{"compound": "TaW2MoSi8", "space_group": "P2/m", "method": "r2SCAN", "electronic density of states near the Fermi level (within about 0.4 eV) [states/eV per atom]": 0.220}
{"compound": "TaVO₄", "space_group": "P4̄2₁m, #113", "system": "antiferromagnetic order between adjacent (100) planes", "method": "PBEsol", "remark": "doubtful", "electronic density of states near the Fermi level (within about 0.4 eV) [states/eV per atom]": 0.524}
{"compound": "CoPt₄Ni₃Si₈", "space_group": "Pm, #6", "system": "under uniaxial strain of +2.4% in the [001] direction, other dimensions fixed", "method": "PBE", "electronic density of states near the Fermi level (within about 0.4 eV) [states/eV per atom]": 0.298, "strain energy [meV/atom]": 6.109, "uniaxial stress (tension positive) [GPa]": 5.846}
{"compound": "TaSi7C8", "space_group": "R3m", "method": "revPBE", "electronic density of states near the Fermi level (within about 0.4 eV) [states/eV per atom]": 0.163}